{"compound": "CoGaSn", "space_group": "F4̄3m", "system": "Pb_Ga center, 1-in-8 replacement", "method": "HSE06", "electronic DOS in a window of about ±0.4 eV centered on the Fermi energy [states/eV per atom]": 0.480}
{"compound": "NiAl", "space_group": "P3̄m1", "system": "Oᵢ (q = 0) center, supercell of 54 atoms", "method": "TASK", "electronic DOS in a window of about ±0.4 eV centered on the Fermi energy [states/eV per atom]": 0.793, "near-EF spin polarization [%]": -50.95, "M_tot per cell [Bohr magnetons]": 11.26, "largest single-site spin moment (m_max) [Bohr magnetons]": 0.753}
{"compound": "Ba₃CaMg", "space_group": "Cmcm", "method": "r2SCAN", "electronic DOS in a window of about ±0.4 eV centered on the Fermi energy [states/eV per atom]": 1.360}
{"compound": "La3YIn4", "space_group": "P4/mmm", "method": "r2SCAN+SOC", "electronic DOS in a window of about ±0.4 eV centered on the Fermi energy [states/eV per atom]": 0.616}
{"compound": "ZrRhZnIn", "space_group": "F4̄3m", "system": "Va_Rh (q = 0) center, supercell of 32 atoms", "method": "AM05", "electronic DOS in a window of about ±0.4 eV centered on the Fermi energy [states/eV per atom]": 0.419}
{"compound": "Ti₂TaNbCo₁₂", "space_group": "P4/mmm", "system": "Nb_Ti (q = 0) center, supercell of 32 atoms", "method": "PBEsol", "electronic DOS in a window of about ±0.4 eV centered on the Fermi energy [states/eV per atom]": 1.187}
{"compound": "Ca₂RhNi₃Sb₄", "space_group": "P4̄m2", "system": "Sb_Ca (q = 0) center, supercell of 30 atoms", "method": "HSE06", "electronic DOS in a window of about ±0.4 eV centered on the Fermi energy [states/eV per atom]": 0.403}
{"compound": "FeCoAs", "space_group": "P31m", "system": "Mn_Co center, 1-in-9 replacement", "method": "LDA", "electronic DOS in a window of about ±0.4 eV centered on the Fermi energy [states/eV per atom]": 1.004, "near-EF spin polarization [%]": -56.62, "M_tot per cell [Bohr magnetons]": 22.37, "largest single-site spin moment (m_max) [Bohr magnetons]": 2.255}
{"compound": "La₆Ga₂NO", "space_group": "Fm3̄m", "system": "Va_La (q = 0) center, supercell of 30 atoms", "method": "r2SCAN+D3(BJ)-ATM", "electronic DOS in a window of about ±0.4 eV centered on the Fermi energy [states/eV per atom]": 0.586}
{"compound": "4Hc-TaSe₂", "space_group": "P6₃mc", "method": "rMS-RPBEl", "electronic DOS in a window of about ±0.4 eV centered on the Fermi energy [states/eV per atom]": 0.647}
{"compound": "Hf₄S₂Se₅Te", "space_group": "P3m1", "method": "rev-vdW-DF2", "electronic DOS in a window of about ±0.4 eV centered on the Fermi energy [states/eV per atom]": 0.159}
{"compound": "SnPtS₃Te", "space_group": "Cm", "system": "P_Te center (site 1 of 2), 1-in-4 replacement", "method": "r2SCAN+D3(BJ)", "electronic DOS in a window of about ±0.4 eV centered on the Fermi energy [states/eV per atom]": 0.195}